First-principles data

Co65Zr13B22 glass by r²SCAN (remark: a learned potential made the glass) => gravimetric density 7.897 g/cm3, average atomic coordination 11.8, bond length (mean) 2.488 Å, E_form -0.103 eV atom⁻¹
amorphous Ge8Sb52Te40 by r²SCAN with HSE06's shift (remark: a learned potential made the glass; this method failed a lab check: Tauc gap, between like materials) => calculated Tauc band gap 0.354 eV
amorphous Ge5Si28Se67 by r²SCAN+rVV10 (remark: a learned potential made the glass) => gravimetric density 3.384 g/cm3, Young's modulus 12.8 GPa, average atomic coordination 2.66, bond length (mean) 2.305 Å, E_form -0.360 eV atom⁻¹
amorphous Ga30Ge10Te60 (at.%) by r²SCAN with HSE06's shift (remark: a learned potential made the glass; this method failed a lab check: Tauc gap, between like materials) => calculated Tauc band gap 0.790 eV
amorphous Al57Zr22Si21 oxide by r²SCAN (remark: a learned potential made the glass) => εs 10.1
amorphous (Ta2O5)0.46(HfO2)0.54 by r²SCAN (remark: a learned potential made the glass) => εs 18.3
amorphous Ge31As15Te54 by r²SCAN+rVV10 (remark: a learned potential made the glass) => gravimetric density 5.328 g/cm3, Young's modulus 23.3 GPa, average atomic coordination 2.78, bond length (mean) 2.644 Å, E_form 0.0669 eV atom⁻¹
amorphous Ga17Se59Te24 by r²SCAN with HSE06's shift (remark: a learned potential made the glass) => index of refraction (n) for 1550 nm light 3.315
amorphous Nb56Ta34Si10 oxide by r²SCAN with HSE06's shift (remark: a learned potential made the glass) => calculated Tauc band gap 4.27 eV, index of refraction (n) for 633 nm light 2.075
amorphous (In2O3)0.391(SnO2)0.496(Ga2O3)0.113 by r²SCAN (remark: a learned potential made the glass) => εs 15.1
amorphous (La2O3)0.235(TiO2)0.407(ZrO2)0.358 by r²SCAN with HSE06's shift (remark: a learned potential made the glass) => calculated Tauc band gap 4.63 eV, index of refraction (n) for 633 nm light 2.146
amorphous Ge15Si12Sb27Se46 by r²SCAN (remark: a learned potential made the glass) => εs 14.6
amorphous (Ta2O5)0.351(GeO2)0.649 by r²SCAN (remark: a learned potential made the glass) => εs 12.1
amorphous Hf69Al17Y14 oxynitride with 50% N by r²SCAN with HSE06's shift (remark: a learned potential made the glass) => calculated Tauc band gap 3.40 eV, index of refraction (n) for 633 nm light 2.367
amorphous Ge44Se56 by r²SCAN with HSE06's shift (remark: a learned potential made the glass) => index of refraction (n) for 1550 nm light 3.069
amorphous B46N27H27 (at.%, density 2.744 g/cm³) by r²SCAN+rVV10 (remark: a learned potential made the glass) => Young's modulus 454 GPa, average atomic coordination 4.35, bond length (mean) 1.598 Å, E_form -0.355 eV atom⁻¹, pressure (p) 30 GPa